According to r²SCAN, orthorhombic Dy2Ru2BeSi3 (No. 38) has a shear modulus of 74 GPa and a Young's modulus of 186 GPa. At the r²SCAN level, a (11-20)-oriented surface of rhombohedral YSc3C3 (No. 161) shows an ionization potential of 2.42 eV.